Calculated properties

* H₂O adsorbed on the (111) face of iridium after preadsorption of 1.9 C5H4CH3 groups per nm², 1.61 nm² cell: RPBE//rev-vdW-DF2 (remark: the same calculation in rev-vdW-DF2 missed its lab check on clean surfaces) adsorption energy (negative if bound) -0.12 eV
* Si(110) slab with H atoms on the remaining surface sites, band of the Ge-Cl stretch of Cl bonded to Ge (one mode per cell) at the reacting site after the step SiH2Cl2(g) → SiH2Cl* + Cl* (at two bonded surface atoms (bare Ge and bare Ge)), 1.3 nm² cell: DFT-PBEsol (remark: the product may have lower forms; less sure, as it couples to atoms that were held) harmonic wavenumber 359 cm-1